Computed values

Compound; Space group; System; Functional; Result
GdZrCu4Si4; P4/mmm; (102) surface plane; r²SCAN; surface energy 1.5 J m⁻²
PtZr8Ge7O32; C2; -; r²SCAN; cell volume per atom 11 A^3/atom
PbSn4Te5; I4/mmm; -; evGW0 from r2SCAN; lowest direct quasiparticle bandgap at the evGW₀ level 0.43 eV
Bi2Se2S; R-3m; -; r2SCAN+D4; E_f -0.4 eV per atom
YVO4; I41/amd; -; r²SCAN; "energy of the self-trapped hole level above the valence band maximum 0.81 eV; self-trapping energy of the hole polaron 0.335 eV"
ordered Ta0.4Nb0.6; I4/mmm; (112) surface plane; r²SCAN; WF 4.1 eV
Tl3NbSe4; I-43m; -; G₀W₀@r2SCAN (with r2SCAN's spin-orbit coupling added); "calculated Eg^dir (G0W0+SOC) 2.70 eV; calculated Eg,dir − Eg (G0W0+SOC) 0.02 eV"
Ta7Al; Im-3m; -; r²SCAN; bulk elastic modulus 197 GPa